Relaxed structures from a DFT study of the etch step (*Ge)2(*GeH)Ge(OH) + HF(g) → (*Ge)2GeF(OH) + *GeH2 (HF breaking the Ge-Ge dimer bond) on Ge(100)-(2×1), with one H on each dimer atom

They can include metastable forms, forms that only their symmetry keeps from distorting, and reference structures, such as a clean host or a free molecule. Many lattices were held, and may come from another functional. Learned potentials proposed many of the starting structures, and made any amorphous part.

A slab (1 F, 56 Ge, 25 H and 1 O atoms), relaxed in r2SCAN+rVV10 with the first 32 atoms held:
83
Lattice="11.3135 0 0 0 11.3135 0 0 0 25" pbc="T T F"
H 3.677 0.849 6.007
H 9.331 0.846 6
H 4.808 1.98 6.007
H 10.467 1.982 6
H 0.846 3.674 6
H 6.505 3.677 6.007
H 1.982 4.811 6
H 7.637 4.808 6.007
H 3.674 6.503 6
H 9.334 6.505 6.007
H 4.811 7.639 6
H 10.465 7.637 6.007
H 0.849 9.334 6.007
H 6.503 9.331 6
H 1.98 10.465 6.007
H 7.639 10.467 6
Ge 2.828 0 6.937
Ge 8.485 0 6.937
Ge 0 2.828 6.937
Ge 5.657 2.828 6.937
Ge 2.828 5.657 6.937
Ge 8.485 5.657 6.937
Ge 0 8.485 6.937
Ge 5.657 8.485 6.937
Ge 1.414 1.414 8.352
Ge 7.071 1.414 8.352
Ge 4.243 4.243 8.352
Ge 9.899 4.243 8.352
Ge 1.414 7.071 8.352
Ge 7.071 7.071 8.352
Ge 4.243 9.899 8.352
Ge 9.899 9.899 8.352
Ge 11.292 0.021 9.762
Ge 8.511 2.802 9.765
Ge 2.808 2.85 9.762
Ge 0.019 5.635 9.763
Ge 5.638 5.675 9.764
Ge 2.853 8.46 9.765
Ge 8.462 8.506 9.761
Ge 5.678 11.294 9.763
Ge 4.241 1.416 11.097
Ge 7.072 4.238 11.097
Ge 9.897 7.071 11.095
Ge 1.415 9.899 11.094
Ge 9.902 1.411 11.268
Ge 1.411 4.239 11.258
Ge 4.244 7.063 11.267
Ge 7.072 9.899 11.258
Ge 5.652 2.831 12.472
Ge 8.483 5.656 12.467
Ge -0.001 8.484 12.461
Ge 2.83 11.312 12.463
Ge 0.011 2.822 12.731
Ge 2.82 5.648 12.726
Ge 5.658 8.489 12.722
Ge 8.488 11.304 12.727
Ge 1.505 1.33 14.029
Ge 6.984 1.476 14.02
Ge 4.307 4.16 14.039
Ge 9.843 4.33 14.023
Ge 7.16 7.013 14.023
Ge 1.334 7.153 14.021
Ge 9.984 9.814 14.025
Ge 4.165 9.981 14.025
Ge 7.964 3.351 15.242
Ge 5.127 0.523 15.302
Ge 3.36 2.291 15.308
Ge 6.2 5.144 15.266
Ge 10.79 6.194 15.298
Ge 9.02 7.96 15.302
Ge 2.305 9.01 15.287
Ge 0.536 10.778 15.285
H 5.518 0.131 16.744
H 8.316 2.979 16.722
H 11.175 5.805 16.744
H 8.635 8.347 16.746
H 2.678 8.63 16.736
H 0.161 11.152 16.737
H 2.962 2.664 16.753
O 5.863 5.692 16.939
H 5.67 4.929 17.502
H 6.822 2.914 17.646
F 5.942 2.984 17.956

A slab (1 F, 56 Ge, 25 H and 1 O atoms), relaxed in r2SCAN+rVV10 with the first 32 atoms held:
83
Lattice="11.3135 0 0 0 11.3135 0 0 0 25" pbc="T T F"
H 3.677 0.849 6.007
H 9.331 0.846 6
H 4.808 1.98 6.007
H 10.467 1.982 6
H 0.846 3.674 6
H 6.505 3.677 6.007
H 1.982 4.811 6
H 7.637 4.808 6.007
H 3.674 6.503 6
H 9.334 6.505 6.007
H 4.811 7.639 6
H 10.465 7.637 6.007
H 0.849 9.334 6.007
H 6.503 9.331 6
H 1.98 10.465 6.007
H 7.639 10.467 6
Ge 2.828 0 6.937
Ge 8.485 0 6.937
Ge 0 2.828 6.937
Ge 5.657 2.828 6.937
Ge 2.828 5.657 6.937
Ge 8.485 5.657 6.937
Ge 0 8.485 6.937
Ge 5.657 8.485 6.937
Ge 1.414 1.414 8.352
Ge 7.071 1.414 8.352
Ge 4.243 4.243 8.352
Ge 9.899 4.243 8.352
Ge 1.414 7.071 8.352
Ge 7.071 7.071 8.352
Ge 4.243 9.899 8.352
Ge 9.899 9.899 8.352
Ge 11.292 0.021 9.762
Ge 2.826 2.846 9.765
Ge 8.516 2.797 9.764
Ge 0.005 5.643 9.76
Ge 5.63 5.683 9.763
Ge 2.851 8.462 9.765
Ge 8.466 8.489 9.766
Ge 5.67 11.309 9.761
Ge 4.267 1.435 11.137
Ge 7.071 4.24 11.083
Ge 9.879 7.047 11.135
Ge 1.415 9.9 11.095
Ge 1.414 4.248 11.215
Ge 7.063 9.898 11.22
Ge 9.903 1.408 11.271
Ge 4.241 7.072 11.271
Ge 2.836 -0.001 12.468
Ge 5.705 2.862 12.52
Ge 8.455 5.604 12.515
Ge 11.31 8.483 12.466
Ge 0.034 2.848 12.69
Ge 2.789 5.655 12.699
Ge 5.656 8.522 12.704
Ge 8.461 11.281 12.695
Ge 1.489 1.336 14.008
Ge 7.021 1.457 14.035
Ge 4.245 4.145 14.008
Ge 9.861 4.29 14.027
Ge 7.176 7.062 14.003
Ge 1.332 7.16 14.03
Ge 9.972 9.822 14.011
Ge 4.157 9.981 14.039
Ge 5.133 0.527 15.3
Ge 3.343 2.274 15.301
Ge 5.575 5.748 15.286
Ge 10.789 6.18 15.292
Ge 9.036 7.965 15.306
Ge 2.285 9.029 15.294
Ge 0.517 10.792 15.264
Ge 8.604 2.714 15.396
H 9.638 1.68 15.881
O 4.508 7.003 15.998
H 7.969 3.358 16.625
H 2.962 2.678 16.743
F 6.229 4.987 16.738
H 11.167 5.8 16.743
H 8.633 8.341 16.749
H 0.128 11.186 16.708
H 5.506 0.158 16.753
H 4.056 6.677 16.786
H 2.581 8.72 16.777

A slab (1 F, 56 Ge, 25 H and 1 O atoms), relaxed in r2SCAN+rVV10 with the first 32 atoms held:
83
Lattice="11.3135 0 0 0 11.3135 0 0 0 25" pbc="T T F"
H 3.677 0.849 6.007
H 9.331 0.846 6
H 4.808 1.98 6.007
H 10.467 1.982 6
H 0.846 3.674 6
H 6.505 3.677 6.007
H 1.982 4.811 6
H 7.637 4.808 6.007
H 3.674 6.503 6
H 9.334 6.505 6.007
H 4.811 7.639 6
H 10.465 7.637 6.007
H 0.849 9.334 6.007
H 6.503 9.331 6
H 1.98 10.465 6.007
H 7.639 10.467 6
Ge 2.828 0 6.937
Ge 8.485 0 6.937
Ge 0 2.828 6.937
Ge 5.657 2.828 6.937
Ge 2.828 5.657 6.937
Ge 8.485 5.657 6.937
Ge 0 8.485 6.937
Ge 5.657 8.485 6.937
Ge 1.414 1.414 8.352
Ge 7.071 1.414 8.352
Ge 4.243 4.243 8.352
Ge 9.899 4.243 8.352
Ge 1.414 7.071 8.352
Ge 7.071 7.071 8.352
Ge 4.243 9.899 8.352
Ge 9.899 9.899 8.352
Ge 11.292 0.021 9.763
Ge 8.509 2.804 9.766
Ge 2.805 2.853 9.762
Ge 0.018 5.636 9.761
Ge 5.636 5.678 9.764
Ge 2.852 8.462 9.764
Ge 8.459 8.51 9.761
Ge 5.678 11.294 9.761
Ge 4.243 1.417 11.093
Ge 7.073 4.243 11.097
Ge 9.896 7.074 11.091
Ge 1.416 9.899 11.094
Ge 9.901 1.413 11.266
Ge 1.411 4.244 11.258
Ge 4.245 7.071 11.265
Ge 7.068 9.902 11.259
Ge 2.83 0.001 12.462
Ge 5.657 2.829 12.466
Ge 8.484 5.662 12.466
Ge 0 8.484 12.461
Ge 0.008 2.826 12.727
Ge 2.822 5.657 12.72
Ge 5.66 8.491 12.726
Ge 8.49 11.303 12.726
Ge 1.499 1.331 14.025
Ge 6.982 1.47 14.022
Ge 4.298 4.153 14.02
Ge 9.834 4.33 14.016
Ge 7.161 7.012 14.03
Ge 1.332 7.151 14.022
Ge 9.983 9.812 14.026
Ge 4.158 9.978 14.023
Ge 7.953 3.357 15.235
Ge 5.118 0.523 15.297
Ge 3.353 2.295 15.301
Ge 6.164 5.13 15.257
Ge 10.79 6.187 15.298
Ge 9.025 7.956 15.305
Ge 2.299 9.01 15.288
Ge 0.533 10.78 15.284
H 5.508 0.141 16.744
H 2.969 2.678 16.747
H 8.333 3 16.711
H 11.181 5.795 16.74
H 8.642 8.346 16.75
H 2.68 8.631 16.737
H 0.151 11.16 16.734
O 5.618 5.499 16.926
H 6.379 5.715 17.483
H 8.437 4.503 17.608
F 8.365 5.383 17.917

A slab (1 F, 56 Ge, 25 H and 1 O atoms), relaxed in r2SCAN+rVV10 with the first 32 atoms held:
83
Lattice="11.3135 0 0 0 11.3135 0 0 0 25" pbc="T T F"
H 3.677 0.849 6.007
H 9.331 0.846 6
H 4.808 1.98 6.007
H 10.467 1.982 6
H 0.846 3.674 6
H 6.505 3.677 6.007
H 1.982 4.811 6
H 7.637 4.808 6.007
H 3.674 6.503 6
H 9.334 6.505 6.007
H 4.811 7.639 6
H 10.465 7.637 6.007
H 0.849 9.334 6.007
H 6.503 9.331 6
H 1.98 10.465 6.007
H 7.639 10.467 6
Ge 2.828 0 6.937
Ge 8.485 0 6.937
Ge 0 2.828 6.937
Ge 5.657 2.828 6.937
Ge 2.828 5.657 6.937
Ge 8.485 5.657 6.937
Ge 0 8.485 6.937
Ge 5.657 8.485 6.937
Ge 1.414 1.414 8.352
Ge 7.071 1.414 8.352
Ge 4.243 4.243 8.352
Ge 9.899 4.243 8.352
Ge 1.414 7.071 8.352
Ge 7.071 7.071 8.352
Ge 4.243 9.899 8.352
Ge 9.899 9.899 8.352
Ge 11.292 0.021 9.763
Ge 2.829 2.843 9.765
Ge 8.516 2.797 9.765
Ge 0.007 5.64 9.758
Ge 5.629 5.685 9.763
Ge 2.851 8.461 9.765
Ge 8.471 8.485 9.765
Ge 5.671 11.309 9.758
Ge 4.27 1.433 11.138
Ge 7.071 4.242 11.083
Ge 9.883 7.044 11.135
Ge 1.414 9.898 11.093
Ge 1.416 4.245 11.212
Ge 7.068 9.898 11.212
Ge 9.904 1.408 11.272
Ge 4.241 7.073 11.271
Ge 2.835 -0.001 12.465
Ge 5.708 2.861 12.52
Ge 8.457 5.603 12.515
Ge 11.311 8.481 12.465
Ge 0.035 2.849 12.688
Ge 2.789 5.653 12.696
Ge 5.661 8.525 12.696
Ge 8.463 11.278 12.692
Ge 1.49 1.336 14.005
Ge 7.024 1.455 14.032
Ge 4.245 4.144 14.006
Ge 9.86 4.287 14.03
Ge 7.173 7.065 13.998
Ge 1.333 7.157 14.029
Ge 9.973 9.82 14.01
Ge 4.16 9.98 14.032
Ge 5.136 0.523 15.295
Ge 3.348 2.271 15.299
Ge 5.581 5.741 15.281
Ge 10.789 6.178 15.291
Ge 9.035 7.962 15.304
Ge 2.293 9.023 15.292
Ge 0.524 10.788 15.259
Ge 8.629 2.685 15.391
H 9.677 1.639 15.814
O 4.513 6.962 16.05
H 5.502 0.151 16.75
H 2.968 2.671 16.743
H 8.03 3.29 16.656
F 6.285 4.954 16.696
H 11.164 5.808 16.745
H 8.631 8.339 16.747
H 0.137 11.177 16.705
H 2.593 8.718 16.774
H 4.15 6.632 16.881

A slab (1 F, 56 Ge, 25 H and 1 O atoms), relaxed in r2SCAN+rVV10 with the first 32 atoms held:
83
Lattice="11.3135 0 0 0 11.3135 0 0 0 25" pbc="T T F"
H 3.677 0.849 6.007
H 9.331 0.846 6
H 4.808 1.98 6.007
H 10.467 1.982 6
H 0.846 3.674 6
H 6.505 3.677 6.007
H 1.982 4.811 6
H 7.637 4.808 6.007
H 3.674 6.503 6
H 9.334 6.505 6.007
H 4.811 7.639 6
H 10.465 7.637 6.007
H 0.849 9.334 6.007
H 6.503 9.331 6
H 1.98 10.465 6.007
H 7.639 10.467 6
Ge 2.828 0 6.937
Ge 8.485 0 6.937
Ge 0 2.828 6.937
Ge 5.657 2.828 6.937
Ge 2.828 5.657 6.937
Ge 8.485 5.657 6.937
Ge 0 8.485 6.937
Ge 5.657 8.485 6.937
Ge 1.414 1.414 8.352
Ge 7.071 1.414 8.352
Ge 4.243 4.243 8.352
Ge 9.899 4.243 8.352
Ge 1.414 7.071 8.352
Ge 7.071 7.071 8.352
Ge 4.243 9.899 8.352
Ge 9.899 9.899 8.352
Ge 11.289 0.024 9.764
Ge 2.832 2.842 9.765
Ge 8.516 2.797 9.767
Ge 0.003 5.641 9.761
Ge 5.634 5.68 9.764
Ge 2.853 8.461 9.762
Ge 8.472 8.482 9.765
Ge 5.673 11.31 9.761
Ge 4.278 1.44 11.144
Ge 7.074 4.241 11.09
Ge 9.872 7.034 11.145
Ge 1.414 9.898 11.088
Ge 1.412 4.238 11.208
Ge 7.075 9.9 11.209
Ge 9.903 1.409 11.277
Ge 4.243 7.072 11.264
Ge 2.83 0.007 12.456
Ge 5.712 2.871 12.537
Ge 8.441 5.603 12.541
Ge 11.306 8.482 12.456
Ge 0.031 2.855 12.697
Ge 2.787 5.648 12.681
Ge 5.667 8.525 12.684
Ge 8.458 11.282 12.698
Ge 1.498 1.341 14.01
Ge 4.239 4.163 14.013
Ge 1.321 7.143 14.008
Ge 7.148 7.071 14.021
Ge 9.97 9.813 14.011
Ge 4.17 9.992 14.007
Ge 7.027 1.458 14.053
Ge 9.854 4.285 14.055
Ge 2.288 9.024 15.248
Ge 5.129 0.528 15.299
Ge 3.348 2.285 15.306
Ge 5.634 5.672 15.339
Ge 10.786 6.182 15.301
Ge 9.029 7.964 15.31
Ge 0.521 10.79 15.26
Ge 8.725 2.586 15.39
H 9.813 1.497 15.526
H 4.135 7.202 16.296
F 6.638 4.664 16.369
O 4.759 6.54 16.623
H 5.485 0.134 16.749
H 2.963 2.674 16.749
H 2.67 8.644 16.704
H 0.173 11.139 16.724
H 8.321 2.989 16.801
H 11.18 5.825 16.751
H 8.641 8.352 16.752

A slab (1 F, 56 Ge, 25 H and 1 O atoms), relaxed in r2SCAN+rVV10 with the first 32 atoms held:
83
Lattice="11.3135 0 0 0 11.3135 0 0 0 25" pbc="T T F"
H 3.677 0.848 6.007
H 9.331 0.846 6
H 4.808 1.98 6.007
H 10.467 1.982 6
H 0.846 3.674 6
H 6.505 3.677 6.007
H 1.982 4.811 6
H 7.637 4.808 6.007
H 3.674 6.503 6
H 9.334 6.505 6.007
H 4.811 7.639 6
H 10.465 7.637 6.007
H 0.848 9.334 6.007
H 6.503 9.331 6
H 1.98 10.465 6.007
H 7.639 10.467 6
Ge 2.828 0 6.937
Ge 8.485 0 6.937
Ge 0 2.828 6.937
Ge 5.657 2.828 6.937
Ge 2.828 5.657 6.937
Ge 8.485 5.657 6.937
Ge 0 8.485 6.937
Ge 5.657 8.485 6.937
Ge 1.414 1.414 8.352
Ge 7.071 1.414 8.352
Ge 4.243 4.243 8.352
Ge 9.899 4.243 8.352
Ge 1.414 7.071 8.352
Ge 7.071 7.071 8.352
Ge 4.243 9.899 8.352
Ge 9.899 9.899 8.352
Ge 11.292 0.021 9.765
Ge 2.828 2.843 9.767
Ge 8.516 2.797 9.765
Ge 0.006 5.641 9.76
Ge 5.631 5.683 9.765
Ge 2.852 8.462 9.765
Ge 8.469 8.486 9.767
Ge 5.671 11.308 9.76
Ge 4.271 1.432 11.141
Ge 7.071 4.241 11.085
Ge 9.882 7.043 11.138
Ge 1.417 9.9 11.097
Ge 1.413 4.244 11.216
Ge 7.066 9.899 11.216
Ge 9.904 1.409 11.273
Ge 4.241 7.072 11.271
Ge 2.835 0.001 12.471
Ge 5.709 2.859 12.523
Ge 8.455 5.603 12.519
Ge 11.312 8.481 12.467
Ge 0.032 2.849 12.696
Ge 2.786 5.654 12.698
Ge 5.657 8.527 12.7
Ge 8.463 11.28 12.695
Ge 1.49 1.337 14.013
Ge 7.026 1.455 14.04
Ge 4.243 4.143 14.006
Ge 9.856 4.286 14.039
Ge 7.174 7.069 13.999
Ge 1.331 7.157 14.033
Ge 9.975 9.822 14.011
Ge 4.158 9.981 14.039
Ge 5.136 0.524 15.301
Ge 3.348 2.275 15.307
Ge 5.577 5.745 15.277
Ge 10.787 6.178 15.294
Ge 9.036 7.966 15.305
Ge 2.29 9.023 15.298
Ge 0.523 10.789 15.266
Ge 8.618 2.694 15.408
H 9.662 1.653 15.855
O 4.503 6.978 16.017
H 8.003 3.313 16.659
F 6.26 4.973 16.71
H 11.166 5.807 16.748
H 8.631 8.345 16.746
H 0.132 11.177 16.711
H 5.505 0.148 16.755
H 2.967 2.68 16.75
H 4.101 6.648 16.83
H 2.588 8.715 16.78
